First-principles data

Calculations on the recoil ejection of TiO from the surface of TiN(100) with 2 O substituted for each N at 5.6 per nm², from the bare surface (single trajectory, E_recoil = 13.95 eV, TiO with its bridging ligands kicked collectively along the outward normal, 3 Ti–N + 2 Ti–O + 1 O–Ti bonds to the surface, Ti depth 1.77 Å below the top atom, cell area 0.71 nm², 0 K) with r2SCAN molecular dynamics yield an upward displacement of the TiO after 75.96 fs of 3.52 angstrom, an upward displacement of the TiO after 91.12 fs of 4.03 angstrom, an upward displacement of the TiO after 107.36 fs of 4.55 angstrom, an upward displacement of the TiO after 123.4 fs of 5.02 angstrom, an upward displacement of the TiO after 142.74 fs of 5.55 angstrom and an upward displacement of the TiO after 161.24 fs of 6.04 angstrom.